1. amorphous HfO2 at an OH density of 6.7 per nm² on which Ru(cymene)(chd) has bound as O-Ru(cymene)(chd·H)* by taking H from a surface O-H*, reaction Ru(cymene)(chd·H)* + H2 → RuH(cymene)* + chd·H2, 1.19 nm² of surface per supercell: rev-vdW-DF2//r2SCAN+rVV10 (remark: not checked against measurements; one patch of a glass that a learned potential made) reaction energy before product desorption, relative to the separated reactants 1.06 eV, E(separated products) − E(separated reactants) 1.39 eV, energy required to desorb the gaseous product 0.33 eV
2. amorphous SiO2 at an OH density of 4.1 per nm² on which Ru(cymene)(chd) has bound as O-Ru(cymene)(chd·H)* by taking H from a surface O-H*, reaction Ru(cymene)(chd·H)* + H2 → RuH(cymene)* + chd·H2, 1.45 nm² of surface per supercell: rev-vdW-DF2//r2SCAN+rVV10 (remark: not checked against measurements; a structure isn't fully relaxed; one patch of a glass that a learned potential made; the precursor's own reaction is doubtful; the slab has a lower form) reaction energy before product desorption, relative to the separated reactants 0.94 eV, E(separated products) − E(separated reactants) 1.06 eV, energy required to desorb the gaseous product 0.12 eV
3. bare TiN(100) surface, reaction [C2H5S]* + Mo(CO)6 → [C2H5S]Mo(CO)5* + CO at a full inhibitor layer of ethanethiol (bound by EtSH → C2H5S* + ½ H2; 5.0 per nm²), less one molecule per cell,, 1.78 nm² of surface per supercell: r2SCAN+rVV10 (remark: not checked against measurements; other bonds change too) reaction energy before product desorption, relative to the separated reactants 0.05 eV, E(separated products) − E(separated reactants) -0.45 eV